First-principles data

PdAuAgIn in I-4m2, No. 119, (100) in-plane biaxial strain of -3.6%, no out-of-plane cell relaxation / optB86b-vdW / mean density of states in a window of roughly ±0.2 eV centred on EF 0.352 states/eV per atom / mean Fermi speed 10.06 10⁵ m/s
MgPtZnIn in F-43m, No. 216 / LDA / mean density of states in a window of roughly ±0.2 eV centred on EF 0.288 states/eV per atom / mean Fermi speed 10.99 10⁵ m/s
Hg4SnSe3Te2 in R3m, No. 160 / r²SCAN (remark: doubtful) / mean density of states in a window of roughly ±0.2 eV centred on EF 0.312 states/eV per atom
vanadium monoboride in Pnma, No. 62 / r²SCAN / mean density of states in a window of roughly ±0.2 eV centred on EF 0.261 states/eV per atom / energy relative to the Cmcm phase 8.88 meV/atom
SrPtP in P6_3/mmc, No. 194 / vdW-DF3-opt2 / mean density of states in a window of roughly ±0.2 eV centred on EF 0.574 states/eV per atom
L12 Pt3Ag in Pm-3m, +2% uniaxial strain along [110] / PBEsol / mean density of states in a window of roughly ±0.2 eV centred on EF 0.917 states/eV per atom / mean Fermi speed 4.229 10⁵ m/s / elastic strain energy 3.221 meV/atom / uniaxial normal stress (compression negative) 3.195 GPa
IrZnIn2 in P6_3/mmc, No. 194 / r²SCAN / mean density of states in a window of roughly ±0.2 eV centred on EF 0.214 states/eV per atom
LaSc3S4 in Pm-3m, No. 221, (001) plane strained biaxially by +0.75% / MS2 / mean density of states in a window of roughly ±0.2 eV centred on EF 0.577 states/eV per atom